Simulation summary

compound  symmetry  case  theory  remark  result  measured
Fe7Co  Fm-3m  -  MACE-MPA-0 (machine-learned potential)  -  formation enthalpy 0.11 eV atom⁻¹  -
HfZr3Se4Te4  Cm  Sb substituting for Te (site 4 of 4), 25% Sb  r2SCAN+D3(BJ)  -  length of lattice vector a 26.84 angstrom; b 3.834 angstrom; lattice constant c 6.640 angstrom; average distance from the impurity site to the 3 nearest atoms 2.933 angstrom; volume change per atom -2.473 %  -
Cd4KAs3  R-3m, no. 166  V_K^{0}, supercell size: 32 atoms, reference: pure elements  HSE06  doubtful: it includes the strain energy of another functional's geometry  defect formation enthalpy ΔH_f 2.36 eV  -
ordered Mg0.2Cd0.4Zn0.4O  Cm, no. 8  -  r²SCAN  -  computed widest gap in the density of states around E_F 0.863 eV; computed energy separation between the highest filled and lowest empty states 0.863 eV  -
NaGdSe2  R-3m  (11-20) surface, 8.3 Å film  HSE06  -  total magnetic moment per atom 1.75 Bohr magnetons per atom  -
MgTaNi2  P4/mmm  Ti substituting for Ta, 1 in 8  r²SCAN  -  length of lattice vector a 3.068 angstrom; lattice constant c 6.246 angstrom; average distance from the impurity site to the 8 nearest atoms 2.534 angstrom; volume change per atom -0.686 %  -
NbZr2CN2 (10-10) surface  P-3m1, no. 164  d_slab = 11.1 Å  PBEsol  -  computed electronic band gap 0.00 eV  -
Ga2ScLa  P4/mmm, no. 123  Sr_La, substituted fraction x = 1/8  PBEsol  -  density of electronic states g(E) within roughly 0.4 eV on either side of the Fermi level 0.632 states/eV per atom  -
Pt6CaB2 (10-11) surface  P6/mmm, no. 191  d_slab = 10.8 Å  r²SCAN  -  vacuum work function 5.04 eV  -
chalcopyrite silver indium selenide (110) surface  I-42d, no. 122  d_slab = 10.7 Å  LDA  -  computed electronic band gap 0.90 eV  bulk AgInSe2 (chalcopyrite, I-42d): band gap 1.24 eV
Pb3MgS3Se  Cm, no. 8  -  PBEsol  -  shear sound speed (polycrystalline) 2.078 km/s; Debye temperature (elastic) 237.5 K  -
SnAuPd2  P4/mmm, no. 123  Au_Pd^{0}, calculated in a cell of 32 atoms  HSE06  -  density of electronic states g(E) within roughly 0.4 eV on either side of the Fermi level 0.406 states/eV per atom  -